single Mo vacancy at the bcc-Mo(321) surface, without surface reconstruction
functional: PBEsol
remark: the same calculation in r2SCAN missed its lab check on pure metals' adatoms
Em (∥ [-111]): 1.06 eV
diffusion activation energy EA ∥ [-111] (formation plus migration): 1.63 eV

bare Ru(0001) surface, C atom (bonded to 3 H and N; one of 4 alike) of intact adsorbed Hf(NEtMe)4, surface coverage 0.63 nm⁻²
functional: r2SCAN+rVV10
smallest bonded C–H distance: 1.09 Å
d_max(C–H): 1.12 Å
bonded C–N distance: 1.46 Å
vertical position with respect to the top non-H surface atom prior to adsorption: 2.8 Å

orthorhombic Hf0.5Zr0.5O2(100) on amorphous SiO2, Zr atom (bonded to 7 O at 2.00 to 2.33 Å; 3.0 Å from the defect's centre; 1.1 Å into the orthorhombic Hf0.5Zr0.5O2 from the interface) at interstitial H (charge +1; 1.4 Å into the amorphous SiO2 from the interface) in a stack
functional: PBEsol ΔSCF on HSE06 geometries
remark: atoms' shifts narrowly missed their lab check; one small model of the interface; the alloy is an ordered stand-in
core-level Zr 3d binding-energy shift (relative to the mean line inside the orthorhombic Hf0.5Zr0.5O2 without the defect): 0.56 eV
initial-state part of the Zr 3d shift (relative to the mean line inside the orthorhombic Hf0.5Zr0.5O2 without the defect): 0.47 eV
core-hole screening contribution to the Zr 3d BE shift, referenced to the average over interior sites of defect-free o-Hf0.5Zr0.5O2: 0.09 eV

layer of adsorbed CH3C on Si-terminated ZrSi2(021) (lattice parameters c < a < b), surface cell area 0.92 nm²
functional: r2SCAN+rVV10//rev-vdW-DF2
remark: not checked against measurements; the surface itself rearranges
ΔEf per adsorbate at 8.7 nm^-2 vs. CH4(g) and H2(g), mean: 2.48 eV
ΔEf per adsorbate at 9.8 nm^-2 vs. CH4(g) and H2(g), mean: 2.64 eV

non-crystalline HfO2 with 6.7 surface OH groups per square nanometer, reaction O-H* + Hf(NMe2)4 → O-Hf(NMe2)3* + HNMe2 (Hf(NMe2)4 = tetrakis(dimethylamido)hafnium) at a full inhibitor layer of chlorotrimethylsilane (bound by SiMe3Cl + H* → SiC3H9* + HCl; 2.5 per nm²), in-plane cell area 1.19 nm², pressure of the gas 10 Pa
functional: transition-state theory on rev-vdW-DF2//r2SCAN+rVV10
remark: not checked against measurements; a surface atom is drawn up, over an unknown barrier; from a constrained structure, not a true saddle; one patch of a glass that a learned potential made; the true top may be higher; with estimated vibrations
kB T² d ln k/dT for the reaction from the adsorbed state at 250 °C: 1.56 eV
log10 of the forward rate constant from the adsorbed state (s⁻¹) at 250 °C: -5.2
log10 of the rate constant of the reverse reaction in s⁻¹ at 250 °C: 4.7
base-10 logarithm of the reactive sticking coefficient, 250 °C: -18.3

dissociation of adsorbed SiCl4 into SiCl3* and Cl* on Si-terminated C54 TiSi2(111)
functional: rev-vdW-DF2
dTS(Si-Cl), breaking bond: 2.25 Å
abs(ν_imag) at the TS, rigid slab: 72 cm⁻¹
q_ads(TS), net Bader charge: -0.39 e
ΔE_ZPE‡ for the forward reaction: -0.03 eV

amorphous gallium-zinc oxide (1:5 Ga:Zn), O atom (bonded to 1 Ga and 2 Zn at 1.81 to 1.93 Å), defect-free, melt-quenched sample 1
functional: r2SCAN with semicore states
remark: such values missed their lab check; a learned potential made the glass
¹⁷O quadrupole coupling C_Q (eQV_zz/h): 3.87 MHz

borosilicate glass B-O scission by HF (aqueous, cluster model B(OH)2-OSi(OH)3), 3 additional explicit water molecules, 1 M etchant, associative mechanism
functional: ωB97M-V/C-PCM//B3LYP-D4
remark: this method missed its lab check
Gibbs free energy of the reactant complex relative to the separated reactants at 25 °C: 16.7 kJ/mol
G_rel of the B–F bond-forming, H-transfer transition state TS1 (25 °C, zero at separated reactants): 50.1 kJ/mol
ΔG(INT1, adduct) at 25 °C relative to separated reactants: 27.5 kJ/mol
Gibbs free energy of the second intermediate (adduct) relative to the separated reactants at 25 °C: 29.8 kJ/mol
Gibbs free energy change from the isolated reactants to transition state 3 (boron–oxygen bond scission) at 25 °C: 35.4 kJ/mol
Gibbs energy ΔG of the post-reactive complex relative to the reactants at infinite separation (25 °C): 16.6 kJ/mol

the gas-phase reaction B(SiMe3)3 → B(SiMe3)2 + SiMe3
functional: PBE0-D3(BJ)
B-Si bond length to the leaving ligand in the reactant: 2.011 Å
total Wiberg-Mayer bond index to the leaving ligand: 0.94
reciprocal of the compliance constant of the bond that breaks: 196 N/m
net charge on the dissociating ligand in the undissociated reactant from Bader analysis: 0.58 e
electronic dissociation energy to frozen fragments: 367 kJ/mol

hydroxylated m-ZrO2(-111) with 4.5 bridging OH/nm², HfI4 adsorbed, 1.33 nm² supercell
functional: r2SCAN+rVV10
remark: not checked against measurements; includes a rearrangement of the surface
molecular adsorption energy (negative if bound): -3.29 eV

bare amorphous InGaZnO4, surface O atom (bonded to Ga, Zn and In, and to Ti of the adsorbate; 1.7 Å below the adsorbate-free surface's top heavy atom) beside intact adsorbed TiCl4, coverage 0.86 per nm²
functional: r2SCAN on r2SCAN+rVV10 geometries
remark: one small patch, and a learned potential made the glass
Bader effective charge of oxygen in the ground state: -1.29 e
Bader charge on core-ionised O, counting the hole's positive charge: -0.82 e

reaction MoHCp2* → MoH(Cp)* + (Cp)* on Si-terminated Mo3Si(110)
functional: r2SCAN+rVV10//rev-vdW-DF2
remark: this method puts whole depositions too far uphill
ΔrE for separately adsorbed species: -1.13 eV

gas-phase dissociative ionization e⁻ + GaMe(NMe2)2 → GaMe(NMe2) + NMe2⁺ + 2 e⁻
functional: r2SCAN-D4//ωB97X-D3(BJ)
remark: not checked against measurements; a ground state's spin is unsure; the ion is taken intact, though it has a lower isomer
thermochemical threshold at 0 K: 11.53 eV

gas-phase dissociative electron attachment e⁻ + WO2(OMe) → WO2⁻ + OCH3
functional: PBE0-D3(BJ)//ωB97X-D3(BJ)
remark: not checked against measurements
thermochemical threshold at 0 K: 2.71 eV

three-coordinated Si dangling-bond site (neighbours: two Si, one O) near the interface of La-doped HfO2/SiO2 on a Si(001) substrate, 0.5 Å deep in Si, interface 1, top SiO2/Si(001) interface
functional: HSE06
remark: one site in one model; this method failed its lab check
vertical trap level ET − EV(Si) for charge +1 → 0: 0.69 eV
E_rel (q: +1 → 0, after the vertical transition): 0.47 eV
ΔQ (+1/0): 3.5 amu^½ Å

α-cristobalite SiO2(101) with 4.9 single silanols per nm², band of the Si-H stretch of SiH3 bonded to O (2 modes per cell) at the reacting site after the step Hf-O-H* + SiH3(NiPr2) → Hf-O-SiH3* + HNiPr2 (earlier: HfCl4 binds at O-H and loses Cl as HCl, then H2O replaces the grafted group's Cl with OH, releasing HCl (three times)), 1.6 nm² cell
functional: r2SCAN+rVV10
remark: such values missed their lab check in r2SCAN+rVV10; the product may have lower forms
min. harmonic freq. in the band: 2218 cm⁻¹
ω_harm (highest mode of the band): 2224 cm⁻¹